First-principles data

According to GGA-PBE, Li₃BeMnN₄ (#82) has a volume of 10 Å³ per atom. According to GGA-PBE, MnNi₈Sb (#83) has a volume of 12 Å³ per atom. At the HSE level, wurtzite AlN (P63mc) shows a theoretical E_gap of 5.6 eV. Experiment gives AlN (P63mc) a band gap of 6.2 eV (2H, direct). According to r²SCAN+rVV10, ordered ZrSe₂.₂₅S₀.₇₅ (#6) (gap: HSE06, wavelength: 589, thickness: 500) has a theoretical Kane energy E_P of the lowest direct interband transition of 0.00 eV. According to HSE, Ba₂InI₃F₂ (#139) has a theoretical E_gap of 2.0 eV. According to r²SCAN, LuMnCo (#74) has a volume of 16 Å³ per atom. At the GGA-PBE level, KZnBi (P63/mmc) shows a ΔE_f of -0.3 eV atom⁻¹. According to r²SCAN+D4, (NS₂Cl₂)₂(S₂O₆) (#2) has a theoretical density of 2.10 g/cc and an energy relative to competing phases of 190 meV per atom. According to r²SCAN+rVV10, LiNiF3 (P1) (remark: the magnetic order is undecided) has a max. atomic moment of 1.71 Bohr magnetons, a saturation magnetic polarisation J_s of 0.00 T and an energy of the lowest non-ferromagnetic order relative to the ferromagnetic state of -12 meV per magnetic atom. At the r²SCAN+rVV10 level, K₂LiCuTe₂ (#187) shows a theoretical density of 3.86 g/cc, an energy relative to competing phases of 41 meV per atom and a cohesive energy of the solid of 3.03 eV atom⁻¹. At the r²SCAN level, Ta3WC3 (P4/nmm) shows a ΔE_f of -0.6 eV atom⁻¹. At the HSE level, MnCr₄VS₈ (#10) shows a theoretical E_gap of 2.1 eV.